Computed values

NaLiGe (R-3m) by r²SCAN+rVV10 -> shear modulus 18 GPa, Young's modulus 44 GPa
Ba3Ta2O7 (I4/mmm) by r²SCAN -> shear modulus 71 GPa, Young's modulus 183 GPa
Sr2PbSnTe4 (R-3m), (0001) surface plane by r²SCAN -> surface energy 0.26 J/m2
Pd4Cu5Au11 (C2/m) by r²SCAN -> density 15.47 g/cm³, energy above competing phases 32 meV/atom, cohesive energy 3.72 eV/atom, states at Fermi level 0.35 per eV per atom
V4Ni12Cu3Ga (P21/m) by r²SCAN (remark: the magnetic order is undecided) -> largest atomic moment 0.31 μB, magnetisation 0.00 T, size of the spin polarisation at Fermi level 0.00 %, lead of parallel spins over the best other order -1 meV per magnetic atom
Cd2Al2C (R-3m) by r²SCAN -> density 6.17 g/cm³, energy above competing phases 108 meV/atom, cohesive energy 3.39 eV/atom, states at Fermi level 0.31 per eV per atom
La2Si3 (Imm2), (013) surface plane by r²SCAN -> adsorption energy of whole N2 in r2SCAN -1.04 eV
CuTi6N3S6 (P-31m), (2-1-12) surface plane by r²SCAN -> surface energy 0.37 J/m2
HfMo2O8 (C222) by HSE -> theoretical least direct gap 1.41 eV, density 5.87 g/cm³, energy above competing phases 123 meV/atom
SrC2-II by r²SCAN -> theoretical band gap 2.53 eV
In5Se7 (R-3) by r²SCAN+rVV10 -> net moment 0.00 μB/atom
LiIrIn2 (Fm-3m), (210) surface by r²SCAN+rVV10 -> work function 3.83 eV